{"formula": "Ta", "sg": "Im-3m", "case": "N trapped at a vacancy", "xc": "DFT (r2SCAN)", "remark": "not checked against measurements", "log₁₀ c_v for 50% N trapping at 100 °C (c_v in vacancies per host atom)": -5.2, "log₁₀ c_v for 50% N trapping at 400 °C (c_v in vacancies per host atom)": -3.3, "log₁₀ c_v for 50% N trapping at 800 °C (c_v in vacancies per host atom)": -2.4}